Relaxed structures from a DFT study of one H2O molecule in amorphous GeO2

They can include metastable forms, forms that only their symmetry keeps from distorting, and reference structures, such as a clean host or a free molecule. Many lattices were held, and may come from another functional. Learned potentials proposed many of the starting structures, and made any amorphous part.

A cell of the film with one added H2O (36 Ge, 2 H and 73 O atoms), relaxed in r2SCAN+rVV10:
111
Lattice="11.9924 -0.0531 -0.4534 -0.0619 13.0124 -0.0189 -0.4539 0.0146 11.75" pbc="T T T"
O 10.174 2.864 -0.325
Ge 7.859 6.163 -0.296
Ge 10.545 12.718 -0.33
O 6.144 6.455 0.068
Ge 1.108 11.422 0.092
O 6.004 2.489 0.364
Ge 11.73 3.267 0.405
O 4.682 12.881 0.521
O 11.745 0.705 0.629
O 11.613 5.041 0.577
O 9.124 12.61 0.68
Ge 8.402 11.025 0.925
O 8.75 5.504 1.033
O 4.38 10.108 1.08
Ge 10.387 5.725 1.644
Ge 5.205 11.596 1.567
O 4.071 4.306 1.82
O 9.584 10.097 1.816
O 6.899 11.245 1.792
O 1.302 11.637 1.837
Ge 5.455 3.197 1.859
O 10.602 7.44 1.933
O 2.503 1.13 2.112
Ge 0.948 0.303 2.287
O 6.794 4.172 2.44
O -0.012 2.778 2.536
H 3.626 9.373 2.486
Ge 9.569 8.611 2.742
O 7.873 8.198 2.891
O 5.104 1.896 3.026
O 4.482 12.102 3.082
Ge 3.833 0.719 3.22
O 10.473 4.877 3.192
O 3.036 9.107 3.23
Ge 11.18 3.293 3.537
Ge 3.646 4.839 3.451
O 3.002 6.456 3.56
H 2.566 9.902 3.559
O 5.294 8.103 3.815
O 0.385 0.326 3.943
O 2.545 3.58 3.999
O 9.867 2.235 4.053
Ge 6.695 4.605 4.151
Ge 6.925 7.766 4.32
O 10.289 8.994 4.286
O 5.001 4.668 4.559
O 7.455 6.108 4.635
Ge 3.714 7.726 4.583
O 3.117 0.612 4.835
O 1.68 11.069 4.883
O 7.385 3.238 4.958
Ge 1.513 12.809 5.109
O 0.214 3.252 5.412
Ge 9.008 2.84 5.45
Ge 1.903 3.656 5.62
O 2.462 8.501 5.627
O 7.341 8.774 5.704
Ge 10.959 8.349 5.755
O -0.114 6.924 6.005
O 9.888 4.228 6.101
O 4.448 6.912 6.056
O 2.148 5.294 6.16
Ge 1.686 9.935 6.241
O 0.997 0.26 6.702
O 8.621 1.732 6.756
O 0.065 9.627 6.819
O 2.608 2.665 6.865
O 9.764 7.971 6.966
Ge 1.039 6.228 7.133
Ge 8.056 8.263 7.219
O 5.848 1.458 7.313
O 7.021 4.098 7.482
O 2.461 10.785 7.55
Ge 1.963 1.299 7.745
Ge 7.281 2.368 7.729
Ge 10.547 4.449 7.721
Ge 3.871 7.321 7.652
O 7.137 6.894 7.835
O 4.545 8.939 7.86
O 5.26 11.65 7.865
O 2.121 7.278 8.039
O 0.174 5.144 8.215
Ge 4.003 10.51 8.341
Ge 5.049 0.307 8.352
O 3.312 0.408 8.395
Ge 7.702 5.369 8.479
O 7.946 9.447 8.511
O 10.57 2.954 8.63
O 9.451 5.521 8.561
O 4.582 6.426 9.03
O 0.977 1.789 9.088
O 7.821 2.255 9.397
Ge 9.518 2.212 9.807
O 9.985 0.522 9.904
O 5.622 0.647 9.974
O 7.234 5.047 10.128
Ge 7.462 9.054 10.148
O 3.756 10.79 10.057
O 5.737 8.821 10.319
Ge 4.828 7.317 10.531
Ge 1.476 1.588 10.76
O 3.157 2.071 10.864
O 8.238 7.645 10.884
O 7.796 10.527 11.012
O 1.314 12.868 11.044
O 3.29 7.976 11.069
O 10.921 11.222 11.067
Ge 4.643 1.258 11.274
Ge 3.15 9.706 11.288
O 1.419 9.952 11.381
O 0.651 2.88 11.626

A cell of the film with one added H2O (36 Ge, 2 H and 73 O atoms), relaxed in r2SCAN+rVV10:
111
Lattice="11.9924 -0.0531 -0.4534 -0.0619 13.0124 -0.0189 -0.4539 0.0146 11.75" pbc="T T T"
O 10.15 2.907 -0.369
Ge 10.539 12.752 -0.317
Ge 7.839 6.222 -0.243
Ge 1.126 11.516 0.125
O 6.139 6.522 0.18
Ge 11.692 3.182 0.415
O 6.194 2.205 0.451
O 4.596 12.769 0.506
O 11.73 0.828 0.59
O 11.588 4.997 0.641
O 9.15 12.626 0.73
H 2.332 4.466 0.859
O 4.538 10.024 1.002
Ge 8.38 11.06 0.969
O 8.723 5.509 1.063
O 2.209 5.163 1.53
H 1.255 5.405 1.55
O 4.317 4.092 1.647
Ge 5.183 11.534 1.602
Ge 10.343 5.713 1.694
O 9.58 10.098 1.807
Ge 5.651 2.988 1.913
O 6.908 11.348 1.867
O 1.237 11.779 1.859
O 10.575 7.428 1.969
O 2.514 1.195 2.135
Ge 0.916 0.445 2.313
O 6.989 3.967 2.481
O -0.04 2.779 2.569
Ge 9.548 8.629 2.753
O 7.832 8.269 2.896
O 5.163 1.777 3.119
Ge 3.53 4.858 3.053
O 4.417 12.044 3.091
Ge 3.813 0.672 3.248
O 10.457 4.871 3.234
O 2.991 6.49 3.519
Ge 11.15 3.282 3.586
O 2.618 3.573 3.886
O 0.341 0.462 3.965
O 5.257 8.102 3.98
O 9.798 2.269 4.088
Ge 6.661 4.645 4.084
O 4.954 4.937 4.207
Ge 6.937 7.792 4.343
O 10.247 8.988 4.312
O 7.478 6.124 4.576
Ge 3.84 7.385 4.763
O 1.461 11.125 4.808
O 3.07 0.588 4.85
O 7.272 3.343 5.074
Ge 1.432 12.839 5.13
O 2.627 8.571 5.269
O 0.267 3.259 5.388
Ge 8.913 2.893 5.465
Ge 1.976 3.664 5.499
Ge 10.986 8.332 5.745
O 7.394 8.774 5.733
O -0.187 6.849 5.973
Ge 1.782 9.899 6.018
O 9.876 4.236 6.104
O 2.116 5.313 6.057
O 4.465 6.663 6.26
O 0.971 0.358 6.729
O 0.234 9.486 6.744
O 8.553 1.788 6.78
O 2.675 2.71 6.785
O 9.827 8.055 7.027
Ge 0.999 6.177 7.079
O 5.799 1.462 7.343
Ge 8.106 8.295 7.259
O 2.591 10.792 7.282
O 6.926 4.139 7.563
Ge 2.008 1.382 7.716
Ge 10.538 4.418 7.725
Ge 7.205 2.406 7.754
Ge 3.855 7.242 7.79
O 4.531 8.864 7.836
O 7.18 6.924 7.869
O 2.081 7.275 7.941
O 5.274 11.611 7.859
O 0.167 5.12 8.211
Ge 3.998 10.461 8.264
Ge 5.033 0.26 8.355
O 3.299 0.419 8.387
Ge 7.685 5.385 8.529
O 10.576 2.909 8.614
O 9.442 5.461 8.607
O 7.952 9.473 8.555
O 1.114 1.974 9.095
O 4.533 6.373 9.175
O 7.779 2.297 9.415
Ge 9.481 2.209 9.779
O 9.916 0.518 9.906
O 5.619 0.547 9.979
O 3.631 10.748 9.953
O 7.191 5.118 10.18
Ge 7.429 9.091 10.184
O 5.706 8.811 10.293
Ge 4.796 7.334 10.636
Ge 1.552 1.661 10.766
O 3.245 2.087 10.952
O 8.22 7.705 10.955
O 1.276 12.948 10.999
O 3.231 7.991 11.064
O 7.714 10.568 11.059
O 10.943 11.281 11.078
Ge 4.678 1.146 11.314
Ge 3.147 9.732 11.299
O 1.432 10.029 11.481
O 0.716 2.952 11.686

A cell of the film with one added H2O (36 Ge, 2 H and 73 O atoms), relaxed in r2SCAN+rVV10:
111
Lattice="11.9924 -0.0531 -0.4534 -0.0619 13.0124 -0.0189 -0.4539 0.0146 11.75" pbc="T T T"
O 10.141 2.886 -0.316
Ge 7.921 6.182 -0.301
Ge 10.523 12.699 -0.293
O 6.199 6.402 0.085
Ge 1.108 11.457 0.083
O 6.012 2.422 0.359
Ge 11.711 3.265 0.401
O 4.641 12.859 0.54
O 11.734 0.738 0.594
O 11.604 5.044 0.583
O 9.139 12.605 0.77
O 4.431 10.092 1.022
Ge 8.371 11.041 0.997
O 8.759 5.56 1.075
Ge 5.165 11.572 1.599
Ge 10.403 5.721 1.681
Ge 5.459 3.143 1.843
O 4.054 4.234 1.773
O 9.576 10.087 1.835
O 1.282 11.695 1.818
O 6.876 11.281 1.862
O 10.621 7.435 1.997
O 2.497 1.167 2.116
Ge 0.929 0.358 2.28
O 6.793 4.142 2.4
O -0.016 2.784 2.53
Ge 9.559 8.607 2.762
O 7.845 8.226 2.886
O 5.082 1.899 3.056
O 4.458 12.108 3.108
Ge 3.804 0.715 3.24
O 10.463 4.848 3.211
Ge 3.63 4.779 3.391
Ge 11.174 3.261 3.549
O 3.046 6.431 3.53
O 0.347 0.418 3.926
O 5.26 8.069 3.907
O 9.848 2.194 4.026
O 2.506 3.623 4.055
Ge 6.708 4.602 4.103
Ge 6.932 7.765 4.322
O 10.213 8.976 4.339
O 5.01 4.742 4.487
O 7.471 6.103 4.602
Ge 3.829 7.442 4.743
O 1.512 11.15 4.816
O 3.08 0.631 4.85
O 7.354 3.231 4.938
Ge 1.447 12.87 5.112
O 2.615 8.622 5.182
Ge 8.967 2.774 5.422
O 0.207 3.24 5.417
Ge 1.849 3.798 5.678
O 7.352 8.774 5.706
Ge 10.975 8.355 5.768
Ge 1.798 9.918 6.019
O 9.87 4.135 6.081
O -0.267 6.833 6.135
O 2.049 5.456 6.168
O 4.516 6.734 6.214
O 0.95 0.366 6.699
O 8.543 1.679 6.73
O 0.248 9.502 6.736
O 2.604 2.782 6.883
O 9.802 8.267 7.087
O 5.776 1.546 7.341
Ge 0.941 6.285 7.321
Ge 8.051 8.36 7.252
O 2.605 10.734 7.33
O 7.123 4.131 7.485
Ge 1.953 1.391 7.72
Ge 7.258 2.382 7.732
Ge 10.604 4.32 7.669
Ge 3.955 7.286 7.77
O 4.666 8.902 7.835
O 5.284 11.679 7.828
O 7.232 6.926 7.865
O 2.202 7.389 7.955
O 0.298 4.803 8.073
Ge 5.007 0.324 8.328
O 3.272 0.424 8.332
Ge 4.065 10.482 8.258
O 9.607 5.574 8.412
H 10.961 7.407 8.373
Ge 7.848 5.398 8.453
O 7.836 9.525 8.546
O 10.467 2.879 8.635
O -0.073 7.287 8.938
O 0.975 1.861 9.078
O 4.619 6.395 9.144
H 0.371 8.117 9.177
O 7.747 2.231 9.412
O 9.87 0.483 9.944
Ge 9.435 2.178 9.851
O 5.57 0.583 9.968
O 3.704 10.746 9.953
O 7.449 5.061 10.12
Ge 7.421 9.104 10.197
O 5.707 8.828 10.403
Ge 4.827 7.315 10.638
Ge 1.463 1.617 10.743
O 3.152 2.072 10.863
O 8.247 7.696 10.882
O 1.284 12.892 10.99
O 3.261 7.976 11.076
O 7.76 10.564 11.073
O 10.918 11.223 11.066
Ge 4.612 1.212 11.273
Ge 3.157 9.727 11.272
O 1.418 9.991 11.337
O 0.637 2.907 11.616

A cell of the film with one added H2O (36 Ge, 2 H and 73 O atoms), relaxed in r2SCAN+rVV10:
111
Lattice="11.9924 -0.0531 -0.4534 -0.0619 13.0124 -0.0189 -0.4539 0.0146 11.75" pbc="T T T"
O 10.174 2.901 -0.231
Ge 7.944 6.187 -0.222
Ge 10.561 12.705 -0.193
O 6.221 6.393 0.158
Ge 1.136 11.448 0.191
O 6.044 2.429 0.44
Ge 11.742 3.282 0.49
O 4.671 12.86 0.635
O 11.763 0.748 0.701
O 11.625 5.064 0.66
O 9.163 12.613 0.849
O 4.47 10.085 1.1
Ge 8.403 11.045 1.079
O 8.78 5.568 1.157
Ge 5.197 11.565 1.685
Ge 10.422 5.734 1.768
Ge 5.495 3.144 1.928
O 4.085 4.229 1.861
O 9.604 10.095 1.925
O 6.909 11.284 1.948
O 1.31 11.699 1.925
O 10.638 7.449 2.068
O 2.537 1.172 2.204
Ge 0.969 0.365 2.374
O 6.822 4.152 2.485
O 0.018 2.811 2.618
Ge 9.584 8.616 2.858
O 7.867 8.239 2.969
O 5.128 1.894 3.137
O 4.491 12.102 3.195
Ge 3.847 0.715 3.323
O 10.483 4.859 3.295
Ge 3.655 4.773 3.478
Ge 11.194 3.271 3.634
O 3.061 6.421 3.614
O 0.392 0.448 4.021
O 5.266 8.062 3.968
O 9.867 2.202 4.103
O 2.53 3.615 4.138
Ge 6.729 4.612 4.188
Ge 6.94 7.778 4.395
O 10.243 8.966 4.43
O 5.031 4.737 4.577
O 7.485 6.117 4.682
Ge 3.842 7.444 4.82
O 3.128 0.65 4.936
O 1.568 11.172 4.872
O 7.373 3.24 5.024
Ge 1.496 12.887 5.197
O 2.621 8.609 5.28
Ge 8.984 2.775 5.501
O 0.223 3.248 5.505
Ge 1.869 3.797 5.757
O 7.306 8.791 5.788
Ge 10.99 8.387 5.894
Ge 1.819 9.939 6.082
O 9.888 4.141 6.157
O 2.058 5.464 6.224
O 4.532 6.74 6.293
O -0.259 6.858 6.254
O 0.993 0.376 6.784
O 8.576 1.676 6.809
O 0.265 9.557 6.789
O 2.623 2.801 6.978
O 9.778 8.321 7.154
Ge 8.044 8.389 7.32
O 5.818 1.55 7.442
Ge 0.967 6.285 7.395
O 2.65 10.765 7.374
O 7.203 4.131 7.579
Ge 10.639 4.306 7.734
Ge 1.99 1.398 7.812
Ge 7.306 2.38 7.83
O 7.27 6.927 7.939
Ge 3.974 7.284 7.852
O 4.672 8.902 7.934
O 5.313 11.675 7.936
O 2.224 7.354 8.075
O 0.331 4.8 8.162
Ge 4.075 10.487 8.341
Ge 5.048 0.325 8.426
O 3.313 0.441 8.424
Ge 7.905 5.418 8.54
O 9.676 5.582 8.508
O 7.792 9.544 8.618
O 10.489 2.875 8.709
H 11.022 6.942 8.778
O -0.094 7.346 8.972
O 1.007 1.854 9.172
O 4.654 6.396 9.223
O 7.787 2.21 9.509
H 0.443 7.543 9.755
Ge 9.477 2.176 9.944
O 9.936 0.49 10.04
O 3.685 10.743 10.032
O 5.604 0.579 10.067
O 7.505 5.061 10.202
Ge 7.426 9.115 10.275
O 5.715 8.837 10.512
Ge 4.845 7.315 10.719
Ge 1.489 1.609 10.839
O 8.261 7.7 10.942
O 3.178 2.067 10.963
O 1.306 12.885 11.093
O 3.274 7.965 11.16
O 7.785 10.566 11.157
O 10.945 11.222 11.18
Ge 4.642 1.211 11.368
Ge 3.176 9.719 11.361
O 1.439 9.97 11.476
O 0.661 2.913 11.698

A cell of the film with one added H2O (36 Ge, 2 H and 73 O atoms), relaxed in r2SCAN+rVV10:
111
Lattice="11.9924 -0.0531 -0.4534 -0.0619 13.0124 -0.0189 -0.4539 0.0146 11.75" pbc="T T T"
O 10.179 2.898 -0.232
Ge 7.944 6.182 -0.219
Ge 10.565 12.704 -0.196
O 1.118 2.891 -0.044
O 6.22 6.39 0.161
Ge 1.137 11.442 0.189
O 6.044 2.424 0.448
Ge 11.744 3.283 0.492
O 4.669 12.852 0.632
O 11.761 0.741 0.711
O 11.63 5.067 0.654
O 9.157 12.614 0.832
O 4.471 10.081 1.101
Ge 8.401 11.045 1.074
O 8.788 5.561 1.155
Ge 5.197 11.562 1.686
Ge 10.431 5.742 1.762
Ge 5.489 3.142 1.932
O 4.074 4.222 1.861
O 9.602 10.105 1.931
O 6.909 11.284 1.945
O 1.312 11.686 1.924
O 10.634 7.461 2.049
O 2.535 1.159 2.206
Ge 0.968 0.35 2.378
O 6.814 4.154 2.485
O 0.015 2.818 2.622
Ge 9.583 8.621 2.856
O 7.866 8.239 2.966
O 5.124 1.891 3.141
O 4.491 12.098 3.196
Ge 3.845 0.709 3.328
O 10.5 4.882 3.297
Ge 3.643 4.771 3.476
Ge 11.197 3.288 3.638
O 3.042 6.418 3.613
O 0.39 0.445 4.024
O 5.257 8.053 3.955
O 9.866 2.222 4.101
O 2.526 3.609 4.143
Ge 6.721 4.615 4.188
Ge 6.932 7.78 4.389
O 10.248 8.96 4.427
O 5.022 4.739 4.572
O 7.477 6.12 4.68
Ge 3.832 7.442 4.814
O 3.128 0.641 4.942
O 1.563 11.169 4.876
O 7.369 3.247 5.025
Ge 1.493 12.883 5.202
O 2.612 8.608 5.272
Ge 8.982 2.788 5.501
O 0.221 3.259 5.513
Ge 1.871 3.794 5.764
O 7.296 8.792 5.783
Ge 10.99 8.382 5.895
Ge 1.814 9.934 6.085
O 9.882 4.156 6.161
O 2.069 5.457 6.242
O -0.247 6.859 6.25
O 4.53 6.744 6.286
O 0.997 0.369 6.792
O 8.582 1.684 6.806
O 0.259 9.558 6.795
O 2.626 2.792 6.98
O 9.768 8.305 7.144
Ge 8.036 8.384 7.314
O 5.826 1.543 7.441
Ge 0.971 6.287 7.399
O 2.649 10.758 7.375
O 7.198 4.13 7.581
Ge 10.635 4.317 7.738
Ge 1.995 1.391 7.817
Ge 7.31 2.379 7.831
Ge 3.975 7.286 7.847
O 7.26 6.924 7.934
O 4.68 8.901 7.928
O 5.317 11.674 7.935
O 2.225 7.369 8.067
O 0.326 4.814 8.175
Ge 4.079 10.485 8.337
Ge 5.055 0.322 8.43
O 3.319 0.436 8.43
Ge 7.897 5.418 8.541
O 9.668 5.585 8.517
O 7.796 9.537 8.616
O 10.495 2.881 8.706
H 11.039 6.964 8.811
O -0.087 7.363 8.972
O 1.011 1.85 9.176
O 4.65 6.394 9.219
O 7.796 2.205 9.508
H 0.459 7.628 9.727
Ge 9.487 2.176 9.94
O 9.953 0.492 10.036
O 3.692 10.738 10.029
O 5.611 0.581 10.071
O 7.492 5.06 10.202
Ge 7.427 9.106 10.272
O 5.716 8.829 10.507
Ge 4.845 7.308 10.717
Ge 1.492 1.606 10.844
O 8.262 7.692 10.94
O 3.181 2.062 10.966
O 1.307 12.883 11.1
O 3.275 7.962 11.158
O 7.783 10.557 11.155
O 10.946 11.217 11.179
Ge 4.646 1.207 11.372
Ge 3.181 9.716 11.359
O 1.443 9.967 11.467

A cell of the film with one added H2O (36 Ge, 2 H and 73 O atoms), relaxed in r2SCAN+rVV10:
111
Lattice="11.8712 0.3366 -0.1429 0.3368 11.5012 -0.1644 -0.1429 -0.1642 11.8324" pbc="T T T"
O 8.324 4.326 -0.077
O 2.382 9.605 -0.09
Ge 5.718 9.671 0.037
O 5.7 3.475 0.106
Ge 3.182 8.07 0.169
O 10.588 2.685 0.347
O 3.255 2.184 0.471
O 7.372 9.559 0.619
Ge 8.966 5.797 0.702
O 4.811 8.325 0.725
O 7.867 1.785 1.031
Ge 12.025 11.268 0.996
O 1.146 3.553 1.374
O 2.432 7.133 1.436
Ge 6.572 2.879 1.465
Ge 11.297 3.785 1.544
O 1.073 0.59 1.595
O 7.668 6.595 1.568
O 10.46 11.707 1.615
Ge 2.026 2.041 1.707
O 10.341 5.245 1.689
O 5.134 10.715 1.851
H 5.069 0.159 2.033
O 4.824 5.671 2.01
O 0.351 9.473 2.127
O 9.442 8.746 2.223
Ge 8.69 0.951 2.348
Ge 7.909 9.572 2.283
O 5.452 1.89 2.414
O 7.155 4.094 2.587
Ge 6.499 5.706 2.583
Ge 3.483 6.59 2.728
H 5.431 10.298 2.684
O 8.005 11.223 2.853
Ge 10.978 9.091 3.006
O 11.49 2.987 3.103
O 2.799 1.885 3.283
O 11.51 7.443 3.292
O 6.706 9.131 3.496
O 4.197 7.951 3.58
O 8.884 2.027 3.705
O 2.26 5.755 3.711
Ge 4.42 2.326 3.769
O 4.433 4.03 4.236
O 6.577 6.399 4.194
Ge 10.34 2.735 4.367
Ge 5.766 7.956 4.369
Ge 0.995 6.73 4.455
O 10.614 10.019 4.472
O 1.702 8.305 4.845
O 9.847 4.275 5.061
O 5.066 1.502 5.191
O 11.036 1.692 5.595
O 7.099 3.554 5.585
Ge 3.848 4.488 5.843
O 0.248 6.007 5.877
O 3.928 6.227 5.875
O 5.535 8.45 6.035
O 2.19 4.002 6.057
Ge 10.414 9.784 6.207
Ge 8.598 4.128 6.286
O 2.261 10.717 6.331
Ge 5.936 2.497 6.381
Ge 1.712 9.061 6.412
O 9.295 8.453 6.529
O 11.962 9.38 6.934
O 9.816 11.302 6.903
Ge 1.056 4.936 7.002
O 8.3 5.703 6.965
Ge 4.387 7.496 6.995
Ge 10.179 1.425 7.12
O 4.766 3.633 7.068
O 9.052 2.778 7.361
O 6.656 1.418 7.546
O 2.928 8.343 7.493
O 2.091 1.613 7.711
Ge 9.012 7.146 7.676
O 0.05 3.729 7.76
Ge 2.812 11.426 7.842
O 1.904 5.897 8.201
O 4.469 10.919 8.195
O 5.195 6.741 8.322
O 11.292 1.498 8.476
O 10.51 6.706 8.498
Ge 0.741 2.325 8.594
O 7.888 7.634 8.912
Ge 7.09 1.869 9.203
O 6.536 3.544 9.325
O 1.899 10.994 9.303
O 0.727 8.332 9.548
Ge 6.292 7.319 9.568
O 4.015 1.69 9.712
Ge 1.507 6.75 9.675
Ge 4.753 0.104 9.874
O 8.704 1.853 9.931
O 10.29 4.217 9.902
O 6.462 0.454 10.025
Ge 10.61 5.936 10.081
O 1.338 2.774 10.184
O 5.805 8.861 10.185
O 3.765 4.307 10.339
Ge 1.192 9.81 10.368
Ge 5.529 4.359 10.522
O 3.035 7.016 10.487
Ge 3.027 2.734 10.703
O 0.42 5.788 10.676
O 6.202 5.971 10.718
Ge 9.361 3.121 10.921
O 11.701 10.848 11.094
O 9.515 6.648 11.274
O 4.697 10.916 11.259

A cell of the film with one added H2O (36 Ge, 2 H and 73 O atoms), relaxed in r2SCAN+rVV10:
111
Lattice="11.8712 0.3366 -0.1429 0.3368 11.5012 -0.1644 -0.1429 -0.1642 11.8324" pbc="T T T"
O 8.298 4.379 -0.129
Ge 5.832 9.545 -0.149
O 2.381 9.639 -0.1
O 5.628 3.526 0.196
Ge 3.204 8.122 0.181
O 10.496 2.682 0.45
O 3.185 2.097 0.492
Ge 8.947 5.828 0.673
O 7.342 9.716 0.682
O 4.827 8.441 0.765
O 7.812 1.849 1.003
Ge 11.96 11.259 0.954
O 1.103 3.555 1.266
O 2.439 7.181 1.429
O 10.315 11.595 1.427
Ge 6.5 2.885 1.543
O 7.62 6.631 1.493
Ge 11.279 3.834 1.552
O 0.947 0.607 1.686
Ge 1.948 2.05 1.733
O 10.307 5.285 1.684
O 4.798 5.703 2.039
O 0.274 9.466 2.1
Ge 8.687 1.002 2.27
O 9.328 8.761 2.338
Ge 7.847 9.689 2.361
O 5.462 1.841 2.455
O 7.167 4.142 2.581
Ge 6.491 5.74 2.558
Ge 3.448 6.606 2.741
O 8.022 11.329 2.916
Ge 10.919 9.1 3.014
O 11.59 3.122 3.135
O 2.648 2.026 3.331
O 11.457 7.454 3.325
O 4.452 11.373 3.331
O 6.58 9.306 3.521
H 5.27 10.881 3.549
O 8.998 2.109 3.573
O 4.138 7.991 3.578
O 2.204 5.767 3.687
Ge 4.358 2.029 3.798
H 3.743 11.009 3.887
O 6.606 6.511 4.13
O 4.444 3.81 4.23
Ge 10.412 2.766 4.35
Ge 5.723 8.021 4.328
Ge 0.961 6.745 4.467
O 10.646 10.05 4.485
O 1.671 8.328 4.833
O 9.885 4.284 5.062
O 5.074 1.425 5.32
O 11.045 1.676 5.57
O 7.124 3.531 5.58
Ge 3.848 4.398 5.764
O 3.945 6.156 5.773
O 0.279 6.053 5.937
O 2.174 3.985 6.034
O 5.485 8.447 6.013
Ge 10.453 9.818 6.219
Ge 8.62 4.116 6.264
O 2.451 10.671 6.297
Ge 5.942 2.509 6.406
Ge 1.756 9.064 6.407
O 9.385 8.447 6.553
O 8.341 5.705 6.921
Ge 4.375 7.405 6.922
O 9.8 11.318 6.894
Ge 1.086 4.927 7.018
O 12.023 9.522 6.956
Ge 10.188 1.431 7.103
O 4.775 3.661 7.071
O 9.1 2.803 7.368
O 2.927 8.251 7.465
O 6.698 1.452 7.581
O 2.125 1.591 7.7
Ge 9.1 7.106 7.656
O 0.074 3.712 7.761
Ge 2.885 11.416 7.839
O 1.963 5.835 8.241
O 5.216 6.641 8.228
O 4.519 10.917 8.281
O 11.321 1.464 8.442
O 10.579 6.648 8.498
Ge 0.763 2.296 8.578
O 7.949 7.539 8.895
Ge 7.096 1.878 9.241
O 1.914 10.955 9.25
O 6.491 3.53 9.382
Ge 6.332 7.191 9.453
O 0.763 8.299 9.537
Ge 1.568 6.73 9.691
O 3.993 1.692 9.784
O 8.721 1.877 9.934
Ge 4.758 0.134 9.965
O 10.365 4.191 9.987
O 6.468 0.475 10.085
Ge 10.667 5.917 10.105
O 5.886 8.764 10.056
O 1.311 2.729 10.185
Ge 1.201 9.796 10.336
O 3.707 4.3 10.392
O 3.093 7.058 10.501
Ge 5.476 4.335 10.572
O 0.475 5.788 10.707
O 6.141 5.962 10.704
Ge 2.975 2.726 10.763
Ge 9.348 3.128 10.963
O 11.713 10.853 11.041
O 9.551 6.667 11.26
O 4.773 10.836 11.329

A cell of the film with one added H2O (36 Ge, 2 H and 73 O atoms), relaxed in r2SCAN+rVV10:
111
Lattice="11.8712 0.3366 -0.1429 0.3368 11.5012 -0.1644 -0.1429 -0.1642 11.8324" pbc="T T T"
O 8.367 4.333 -0.096
O 2.385 9.659 -0.099
O 10.688 2.683 0.202
O 5.732 3.53 0.246
Ge 3.228 8.153 0.174
O 7.483 9.604 0.271
O 3.233 2.208 0.545
Ge 9.039 5.76 0.733
O 4.877 8.476 0.667
Ge 11.934 11.28 1
O 7.957 1.971 1.246
O 1.012 0.6 1.465
O 2.517 7.274 1.489
O 10.317 11.656 1.543
Ge 6.614 3.033 1.648
O 1.129 3.509 1.609
Ge 11.263 3.661 1.557
O 7.78 6.635 1.556
Ge 2.017 1.979 1.779
O 10.352 5.138 1.757
O 9.566 8.798 1.989
Ge 7.945 9.418 1.951
O 4.913 5.885 2.121
O 0.373 9.572 2.213
Ge 8.582 0.849 2.438
O 5.565 1.934 2.534
O 7.182 4.297 2.715
Ge 6.587 5.965 2.729
O 7.829 11.035 2.686
Ge 3.548 6.771 2.823
O 6.718 8.581 2.83
O 11.243 2.619 2.976
Ge 10.976 9.107 2.989
O 2.831 1.681 3.312
O 11.483 7.456 3.297
O 2.276 5.856 3.688
O 4.147 8.156 3.717
Ge 4.416 2.252 3.798
H 6.566 10.783 3.87
O 8.805 1.618 3.998
O 4.344 3.96 4.222
Ge 5.797 8.31 4.346
Ge 10.263 2.528 4.389
O 6.507 6.611 4.36
O 10.481 9.996 4.447
Ge 0.988 6.772 4.453
O 5.919 10.311 4.452
O 1.614 8.384 4.832
O 9.799 4.135 4.928
H 5.679 10.856 5.222
O 5.066 1.469 5.261
O 7.04 3.596 5.605
O 11.099 1.663 5.668
Ge 3.772 4.476 5.806
O 3.808 6.215 5.82
O 0.247 6.063 5.895
O 2.111 3.997 6.027
O 5.558 8.469 6.119
Ge 8.603 4.093 6.215
Ge 10.415 9.797 6.2
Ge 5.896 2.543 6.422
Ge 1.731 9.082 6.419
O 2.294 10.738 6.359
O 9.301 8.471 6.556
O 8.437 5.691 6.859
Ge 4.388 7.441 6.923
O 11.971 9.452 6.934
O 9.803 11.3 6.922
Ge 1.042 4.969 7.011
O 4.682 3.645 7.061
Ge 10.18 1.414 7.163
O 9.034 2.761 7.314
O 2.945 8.317 7.464
O 6.62 1.458 7.578
Ge 9.099 7.107 7.642
O 2.043 1.654 7.77
O 0.027 3.777 7.786
Ge 2.427 -0.036 8.05
O 1.943 5.879 8.216
O 5.188 6.545 8.187
O 4.434 11.01 8.244
O 11.251 1.55 8.548
O 10.591 6.738 8.502
Ge 0.699 2.381 8.648
O 7.946 7.441 8.91
Ge 7.057 1.901 9.234
O 1.839 11.017 9.328
O 6.455 3.551 9.387
Ge 6.299 7.142 9.392
O 0.758 8.325 9.538
Ge 1.561 6.756 9.684
O 3.96 1.754 9.806
O 10.268 4.246 9.817
Ge 4.705 0.186 9.931
O 8.684 1.875 9.909
O 5.757 8.736 9.858
O 6.423 0.494 10.058
Ge 10.668 5.939 10.077
O 1.288 2.826 10.246
Ge 1.153 9.809 10.386
O 3.738 4.347 10.483
O 3.078 7.062 10.508
Ge 5.506 4.358 10.64
O 0.481 5.772 10.675
O 6.166 5.986 10.719
Ge 2.962 2.79 10.798
Ge 9.388 3.143 10.868
O 11.625 10.768 11.11
O 9.63 6.618 11.331
O 4.775 10.829 11.27
Ge 5.708 9.356 11.496
